{"compound": "Bi5Pt", "space_group": "#8", "method": "r²SCAN+rVV10", "calculated bandgap energy [eV]": 0.0}
{"compound": "SnZrS3", "space_group": "#11", "method": "r²SCAN+rVV10", "bulk elastic modulus [GPa]": 34}
{"compound": "IrLa4Te2Se", "space_group": "#10", "method": "r²SCAN+rVV10", "Drude plasma energy ħΩ_p [eV]": 2.28, "root-mean-square Fermi velocity [×10⁵ m/s]": 2.92, "resistivity–mean free path product (ρλ) [×10⁻¹⁶ Ω m²]": 29.1, "lowest free-carrier plasma energy [eV]": 1.84, "ħω_p (max) [eV]": 2.65, "electrical resistivity times electron mean free path (ρ·λ) for transport along the best axis [×10⁻¹⁶ Ω m²]": 21.8}
{"compound": "Ga3Co8Mn4Si", "space_group": "#166", "method": "r2SCAN meta-GGA", "ΔH_f [eV atom⁻¹]": -0.3}
{"compound": "AuPSe4", "space_group": "P-1", "method": "r²SCAN+rVV10", "hole effective mass at 14° from the normal to the ac plane [m_e]": 1.0, "hole eff. mass (17° from [10−1]) [m_e]": 1.6, "m_h* (26° from a) [m_e]": 3.0}
{"compound": "C14H22Cd2N6O12", "space_group": "P-1", "method": "r²SCAN+SOC", "r2SCAN+SOC band gap [eV]": 3.70}
{"compound": "NpOBr", "space_group": "#129", "method": "r²SCAN+rVV10", "n-type DOS effective mass [m_e]": 6.7, "N_c at 300 K [cm⁻³]": 4.3e+20, "energy distance to the next-lowest conduction band with the same spin orientation [eV]": 0.06, "effective hole mass [m_e]": 12, "valence-band density-of-states effective mass [m_e]": 18, "valence band effective density of states N_v at 300 K [cm⁻³]": 1.9e+21}
{"compound": "Au2LaCa2", "space_group": "#127", "method": "r2SCAN meta-GGA", "bulk elastic modulus [GPa]": 49}
{"compound": "C14H20CoN10O8", "space_group": "P-1", "method": "r²SCAN+rVV10", "electric field gradient V_zz at Co [×10²¹ V/m²]": -12.3, "Co-site field-gradient asymmetry parameter": 0.35, "magnitude of the Co quadrupole coupling constant [MHz]": 125, "maximum cobalt nuclear quadrupole resonance (NQR) frequency [MHz]": 26.4}
{"compound": "Pb4O8SH2", "space_group": "#2", "method": "r²SCAN+rVV10", "calculated min. direct gap (incl. SOC) [eV]": 3.23}
{"compound": "CsNaPdSb2", "space_group": "Cmcm", "method": "r²SCAN+rVV10", "atomic volume [Å3/atom]": 31}
{"compound": "In8Pd2Ni3", "space_group": "#65", "method": "r2SCAN meta-GGA", "Drude plasma energy ħΩ_p [eV]": 6.00, "root-mean-square Fermi velocity [×10⁵ m/s]": 8.19, "resistivity–mean free path product (ρλ) [×10⁻¹⁶ Ω m²]": 11.7, "lowest free-carrier plasma energy [eV]": 5.73, "ħω_p (max) [eV]": 6.41, "electrical resistivity times electron mean free path (ρ·λ) for transport along the best axis [×10⁻¹⁶ Ω m²]": 10.2}